DFT results

gas-phase ion-pair formation e⁻ + AlCl3(py) → AlCl2(py)⁺ + Cl⁻ + e⁻, py: pyridine; r²SCAN-D4//ωB97X-D3(BJ) (remark: not checked against measurements); thermochemical threshold Eth(0 K): 7.28 eV
CH3CH(CH3)O-covered Si/Ti-terminated C54-TiSi2(131) (a < b < c setting), surface cell area 1.11 nm²; RPBE//rev-vdW-DF2 (remark: not checked against measurements); coverage-dependent average formation energy per adsorbate, θ = 0.9 nm⁻², relative to CH4, H2O and H2 in the gas phase: 1.30 eV; coverage-dependent average formation energy per adsorbate, θ = 1.8 nm⁻², relative to CH4, H2O and H2 in the gas phase: 1.32 eV; coverage-dependent average formation energy per adsorbate, θ = 2.7 nm⁻², relative to CH4, H2O and H2 in the gas phase: 1.32 eV; coverage-dependent average formation energy per adsorbate, θ = 3.6 nm⁻², relative to CH4, H2O and H2 in the gas phase: 1.65 eV; coverage-dependent average formation energy per adsorbate, θ = 4.5 nm⁻², relative to CH4, H2O and H2 in the gas phase: 2.00 eV; coverage-dependent average formation energy per adsorbate, θ = 5.4 nm⁻², relative to CH4, H2O and H2 in the gas phase: 2.51 eV
Ir in place of one Si atom in the top plane of the Si-terminated CoSi2(111) surface, Ir relaxes off the site; rev-vdW-DF2 (remark: this method missed its lab check on pure metals; the thin clean slab is slightly more stable with its upper planes slid); E_sub (Ir replacing Si, solid Ir and Si as references): 0.67 eV; ΔE_seg (this site minus the equivalent site at 6.1 Å depth): 0.31 eV
gaseous CuF(OH), name: fluoro(hydroxo)copper; r²SCAN-D4//ωB97X-D3(BJ) (remark: not checked against measurements); IP_vert: 11.05 eV
gas-phase reaction AlH2(OSiMe3) → AlH + SiMe3(OH); transition-state theory on ωB97M-V//PBE0-D3(BJ) (remark: not checked against measurements); lg(k∞/s⁻¹) at T = 200 °C: -21.7; lg(k∞/s⁻¹) at T = 300 °C: -15.6; lg(k∞/s⁻¹) at T = 400 °C: -11.4
bare NiAl(110), N atom (bonded to 2 C and Hf, and to Al of the surface) of intact adsorbed HfCp(NMe2)3, coverage 1.08 per nm²; r²SCAN ΔSCF on r²SCAN+rVV10 geometries (remark: not checked against measurements; the hole is probably overscreened in this small cell); N 1s core-level shift relative to N bonded to 2 C and Hf in gas-phase HfCp(NMe2)3, with the work function of the adsorbate-free surface added: 0.68 eV; final-state (screening) part of the N 1s shift (relative to N bonded to 2 C and Hf in gaseous HfCp(NMe2)3, after adding the adsorbate-free surface's work function): -1.69 eV
monoclinic HfO2, nitrogen–silicon complex (N_{O}–Si_{Hf}), charge +2, spin 1/2, on the O site with 3 Hf at a mean 2.08 Å, about C1 symmetry, nucleus: O with 3 Hf at 2.04 to 2.13 Å, 2.66 Å from the atom with the most spin; PBEsol on HSE06 geometries; ¹⁷O Fermi contact term: -2.95 MHz; ¹⁷O anisotropic hfi parameter (A∥ − a)/2: -2.35 MHz; ¹⁷O quadrupolar coupling constant CQ: 0.82 MHz; Voronoi atomic spin population ρ: 0.014 electrons
Ru(10-11) slab with adsorbed atomic B; r²SCAN+rVV10//rev-vdW-DF2 (remark: the same calculation in rev-vdW-DF2 missed its lab check); formation energy w.r.t. BH3(g) + H2(g): -2.43 eV
wurtzite GaN with Zn on 12.5% of the cation sites and Zr on 12.5% of the cation sites, stress-free, one quasi-random Ga36Zn6Zr6N48 cell, uniform polarization reversal through the layered hexagonal structure; r²SCAN+rVV10 (remark: this method missed its lab check; real films switch at far lower fields); theoretical intrinsic coercivity from the steepest slope of the polarization-reversal path, forward: 25.9 MV/cm; intrinsic switching field from the maximum slope of the energy path, backward: 27.1 MV/cm
WC (P-6m2, no. 187), cobalt diffusing by the vacancy mechanism, on the C sublattice, in a pair with one C vacancy; optB86b-vdW on r²SCAN geometries (remark: not checked against measurements); binding energy of the solute–vacancy pair (positive values mean binding): 0.88 eV
bare W(110), reaction WCl5 → WCl4* + Cl* at a full inhibitor layer of aniline (bound by aniline → C6H6N* + ½ H2; 2.0 per nm²), 1.48 nm² cell; optB88-vdW//r²SCAN+rVV10 (remark: not checked against measurements; the inhibitors move aside, over an unknown barrier); reaction energy to the adsorbed products, relative to the separated reactants: -4.30 eV
amorphous In-Ga-Zn oxide (In:Ga:Zn = 10:1:1), In atom (bonded to 5 O; 2.42 Å from the defect) at an O vacancy (charge +2; the missing O was bonded to 4 In; nearest metals In at 2.3 Å, In at 2.4 Å, In at 2.4 Å, In at 2.8 Å and In at 3.4 Å); HSE06 on r²SCAN geometries (remark: such values missed their lab check, which had only other elements; a learned potential made the glass); ¹¹⁵In NMR quadrupolar coupling parameter C_Q: 143 MHz
amorphous Si3N4 with 4.3 NH2 and 4.3 NH per nm², intact adsorbed HNMe2, coverage 0.86 per nm²; r²SCAN on r²SCAN+rVV10 geometries (remark: one small patch, and a learned potential made the glass; the surface is metastable, as it has a lower form); change in the vacuum energy level from the adsorbate-free to the adsorbate-covered surface: -0.31 eV
TiCl4 adsorbed on single-layer WS2 without a substrate, adsorbed without dissociation, 0.72/nm²; r²SCAN+rVV10; Q_Bader(adsorbate), net: -0.01 e; VL shift upon adsorption: 0.00 eV
Gd-doped zinc-blende Al0.83Sc0.17N (12.5% of cations replaced), stress-free, Al34Sc8Gd6N48 SQS supercell, one configuration; PBEsol (remark: not checked against measurements); unit-cell parameter a: 4.566 Å
zinc–tantalum neutral-atom pair in isolation, energies in the center-of-mass system, collision at zero impact parameter, lowest state found; scalar-relativistic r²SCAN (remark: not checked against measurements); distance of closest approach r0 at E = 300 eV: 0.868 Å; distance of closest approach r0 at E = 1000 eV: 0.653 Å; distance of closest approach r0 at E = 3000 eV: 0.4784 Å
individual ruthenium atom adsorbed on the (0001) surface of titanium under an equibiaxial compressive strain of 1.5%; PBEsol (remark: the program warned about an electronic state); d_min(adatom–Ti) at the lowest-energy adsorption site: 2.32 Å; had at the global-minimum site (zero at the clean surface's outermost atom): 1.53 Å; adatom spin moment magnitude (Hirshfeld) at the preferred adsorption site: 0.01 μ_B
surface step MoF6* + SiH3* → MoF5* + SiH3F* on the silicon-terminated (110) face of Mo3Si; harmonic transition-state theory on RPBE//rev-vdW-DF2 (remark: DFT didn't follow the whole path; further bonds break past the saddle); log10 of the forward rate constant in s⁻¹ at 200 °C, per site at unit coverages: -0.2; log10 of the forward rate constant in s⁻¹ at 300 °C, per site at unit coverages: 1.8; log10 of the forward rate constant in s⁻¹ at 400 °C, per site at unit coverages: 3.2; base-10 logarithm of the per-site reverse rate constant in s⁻¹ at 300 °C and unit coverages: -5.0
single fluorine atom on a suspended graphene membrane with one carbon atom missing, as landed; HSE06-D3(BJ) on r²SCAN+rVV10 geometries; total spin moment Ms: 1 μ_B
gas-phase reaction Co(vtms)(CO)2(NO) → Co(vtms)(CO)(NO) + CO, vtms: vinyltrimethylsilane; PBE0-D3(BJ) (remark: this method missed its lab check; the functionals disagree widely); bond dissociation enthalpy, ΔH_298: 100.6 kJ mol⁻¹; entropy of reaction at 298 K and 1 bar: 158 J/(mol K)
anatase TiO2 co-doped with 1 N substituting for O and 1 interstitial H per 16 formula units, most stable of the arrangements considered, mechanically free, symmetry Pm; DD-PBE0 on r²SCAN+rVV10 geometries (remark: not checked against measurements); theoretical E_gap: 3.2 eV
OH-terminated amorphous Al2O3 (7.2 OH nm⁻²), reaction O-[C2H6ClSi]* + MoCl5 → O-MoCl4* + [C2H6ClSi]Cl at a full inhibitor layer of dichlorodimethylsilane (bound by SiMe2Cl2 + H* → SiC2H6Cl* + HCl; 3.6 per nm²), 10 Pa gas pressure, 1.11 nm² cell; transition-state theory on optB88-vdW//r²SCAN+rVV10 (remark: not checked against measurements; from a constrained structure, not a true saddle; one patch of a glass that a learned potential made; the slab has a lower form; with estimated vibrations); Arrhenius activation energy of the reaction from the adsorbed state at 400 °C: 3.35 eV; common logarithm of the forward reaction rate coefficient (per second, from the adsorbed state) at 400 °C: -14.8; log10 of the reaction probability at 400 °C: -27.4
regular Al-O bond near the interface of Al2O3 on Ga-terminated GaAs(001), 1.2 Å into the amorphous Al2O3 from interface 1, the upper cation-terminated (001) face of GaAs against Al2O3, total charge 0, reaction: Al-O + H2O → Al-OH + H-O; r2SCAN (remark: one path at one site in one model; not checked against measurements); ΔE‡ (forward): 1.03 eV; activation energy for the reverse reaction, Ea,r: 0.09 eV; energy of the final state relative to the initial state: 0.94 eV
initially bare a-InGaZnO4 with 6.0 HCl adsorbed per nm², 1.16 nm² surface cell; r²SCAN+rVV10 (remark: a rebuilt layer, which a real surface needn't reach; one patch of a glass that a learned potential made); mean net atomic charge (Bader) before modification, surface In that gains 1 added Cl neighbours: 1.84 e; mean atoms-in-molecules (AIM) Bader charge after the modification for surface In having 1 added Cl in its coordination shell: 1.93 e; mean d(In–O) of intact back bonds, pre-modification, surface In receiving 1 added Cl: 2.086 Å; post-modification average In–O back-bond distance (unbroken bonds) at surface In sites with 1 added Cl: 2.131 Å